The reaction Ge2H6(g) → Ge2H5* + H* (dissociative adsorption) at two neighbouring rebonded atoms at a step's foot (bare Si and bare Si) on adsorbate-free Si(001)-2×1 with SB steps in the rebonded configuration (surface supercell of 4.73 nm²) was studied in r2SCAN+rVV10 (remark: this method missed its lab check on barriers; other bonds change too; the steps were kept buckled, though a level form with spins is lower in some methods), where its activation barrier from the adsorbed state equals 0.18 eV.

Within rev-vdW-DF2//r2SCAN+rVV10, the reaction O-H* + SiH2(NEt2)2 → O-SiH(NEt2)2* + H2 (SiH2(NEt2)2 = bis(diethylamino)silane) on methylated amorphous SiO2 with 2.8 × 10¹⁴ Si-CH3/cm² and 1.4 × 10¹⁴ OH/cm² (SiOCH model) (supercell area of 1.45 nm²) (remark: r2SCAN+rVV10 missed its lab check on barriers; one patch of a glass that a learned potential made; the slab may have a lower form) is found to have an E_a from the adsorbed state of 1.57 eV and an apparent activation energy relative to the separated reactants of 0.61 eV.

Within RPBE//r2SCAN+rVV10, the etch step (*Ge)(*GeF)(*Si)SiF → the surface without it + SiF2(g) (SiF2 leaving, with its neighbour's F) on Si0.5Ge0.5(100)-(2×1) with its dimer atoms each bearing one F (starting geometry around one Si atom: bonds of 1.59 Å (Si-F), 2.36 Å (Si-Si), 2.39 and 2.47 Å (Si-Ge), in a cell of 1.22 nm²) (remark: r2SCAN+rVV10 missed its lab check on barriers; for the first to leave a perfect terrace; one random arrangement of the alloy; the products lie above the transition state; the saddle covers only part of the step; the saddle may be that of another motion) is found to have an E_a (relative to an intermediate) of 2.36 eV.

The reaction MeSH → SMe* + H* (by S-H scission, opening one of the surface's Si-N bonds; MeSH = methanethiol) on amorphous Si3N4 with surface densities of 4.3 NH2 and 4.3 NH per nm² (supercell area of 1.16 nm²) was studied in HSE06-D3(BJ)//r2SCAN+rVV10 (remark: r2SCAN+rVV10 missed its lab check on barriers; its edge-sharing tetrahedra may be unusually reactive; one patch of a glass that a learned potential made; the slab has a lower form), where its E_a from the adsorbed state equals 0.75 eV and its apparent activation energy relative to the separated reactants equals 0.05 eV.